The (11-20) surface of Rh3NiAl6 [P3m1] (4.1 Å film) was studied in r²SCAN, where its WF equals 4.63 eV.

A Sn(Sb) center (next to 6 Zr) in HfZrBiSb [P-3m1] (1-in-8 replacement) was studied in GGA-PBEsol, where its substitution energy E_sub equals 0.48 eV.